According to r²SCAN+U, the lutetium nickel oxide LuNi₂O₄ [Fd3̄m] has a real part of the dielectric constant at a wavelength of 633 nm of 2.4 and an optical dielectric constant (imaginary part, 633 nm) of 6.7.

At the DFT-r2SCAN level, SrNi₄Sn₁₂ intermetallic [Im3̄] shows a shear modulus μ of 24.3 GPa, an elastic modulus of 65.7 GPa, a Poisson's ratio ν of 0.35, a density of 7.42 g cm⁻³, a bulk modulus of 74.9 GPa and a universal anisotropy index A^U of 1.7.

According to DFT-r2SCAN, Mg₇Ni₂Cu₂ intermetallic [C2/m] has an unscreened Drude plasma energy of 5.01 eV, a minimum principal-axis bare plasma energy ħω_p,min of 3.95 eV, an energy of the lowest plasmon mode of 11.73 eV, a localised surface plasmon Q factor (−ε1/ε2) for 633 nm light of 0.76, a solar absorptance of an opaque sample of 27 % and a daylight transmittance of a 10 nm film of 22 %.

At the DFT-r2SCAN level, CeCuAl intermetallic [P6̄2m] shows a first-neighbor distance r(Cu–Al) of 2.66 Å and a first-neighbor distance r(Ce–Cu) of 2.98 Å.

At the DFT-r2SCAN level, the barium magnesium gold germanide BaMg₂AuGe [I4mm] shows a volume-normalised absorption cross-section of a small spherical particle in water over 400–700 nm of 17 μm²/μm³ and a volume-normalised absorption cross-section of a small spherical particle in water over 700–1350 nm of 6.2 μm²/μm³.

At the DFT-r2SCAN level, Ba₂Co₂P₂N [C2/m] shows a ΔEf of -0.79 eV/atom.

According to DFT-r2SCAN, Tm₂Au intermetallic [Pnma] has a R at λ = 450 nm of 46 %, a R at λ = 550 nm of 52 %, a R at λ = 633 nm of 54 % and a R at λ = 650 nm of 53 %.

At the DFT-r2SCAN level, the copper zinc aluminum selenide Cu₂ZnAlSe₄ [I4̄2m] shows a N(EF) of 0.66 per eV per atom.

According to DFT-r2SCAN, DyNiGa₄ intermetallic [Cmcm] has a principal EFG component Vzz at the Ni site of -1.72 ×10²¹ V/m², an asymmetry parameter of the electric field gradient at Ni of 0.30, a magnitude of e²qQ/h at the Ni site of 6.75 MHz and a highest pure quadrupole resonance frequency of nickel of 3.42 MHz.

At the r²SCAN+rVV10 level, the lithium rhenium bromide LiReBr₆ [C2/m] shows a Re-projected spin moment magnitude from a calculation with spin-orbit coupling of 1.35 μ_B and a total spin magnetic moment with spin-orbit coupling of 1.95 μB per formula unit.

According to DFT-r2SCAN, the lanthanum palladium germanide La₂PdGe₃ [Fmmm] has a volume-normalised absorption cross-section of a small spherical particle in water over 400–700 nm of 13 μm²/μm³ and a volume-normalised absorption cross-section of a small spherical particle in water over 700–1350 nm of 4.9 μm²/μm³.

According to DFT-r2SCAN, Pd₃CuAl₄ intermetallic [R3] has a N(EF) of 0.19 per eV per atom.

At the DFT-r2SCAN level, Cr₂CAs [R3̄m] shows a stiffness coefficient c11 of 280 GPa, a stiffness coefficient c12 of 127 GPa, a stiffness coefficient c13 of 107 GPa, a stiffness coefficient c33 of 267 GPa, a stiffness coefficient c44 of 113 GPa and a stiffness coefficient c14 of 15.0 GPa.

At the r²SCAN+U level, PbFeNpO6 [P-31c] shows a Bader volume averaged over Pb sites of 21.9 Å³, a Bader volume averaged over Fe sites of 7.8 Å³, a Bader volume averaged over Np sites of 13.4 Å³ and a Bader volume averaged over O sites of 15.1 Å³.

According to DFT-r2SCAN, DyNiP [P63/mmc] has a Dy 5d electron count per atom (filled states) of 2.2, a Ni 3d electron count per atom (filled states) of 8.9, a barycentre of the filled part of the Ni 3d band referenced to the Fermi energy of -2.08 eV, a P 3p electron count per atom (filled states) of 3.9 and a barycentre of the filled part of the P 3p band referenced to the Fermi energy of -3.95 eV.

At the r²SCAN+rVV10 level, SrPTe3 [P21/c] shows a ΔEf of -0.78 eV/atom.